Computed values

cubic O3SrTi, V_O^0, 40-atom cell | DFT-PBE | largest spin moment on one atom 0.000 μB
tetragonal HLi4N(110) slab (I41/a, no. 88), 6.8 Å film | RPBE | electron affinity 1.16 eV